First-principles data

| Compound | Space group | System | Functional | Remark | Ideal biaxial strength (first peak of the true stress) [GPa] | Engineering biaxial strain at the peak stress [%] |
|---|---|---|---|---|---|---|
| niobium nitride NbN | Fm-3m | in biaxial tension in (100), equal strains in the plane, free along its normal | GGA-PBEsol | not checked against measurements; in r2SCAN the structure is unstable, or nearly so, even before it's strained; earlier instabilities weren't tested | 41.5 | 14 |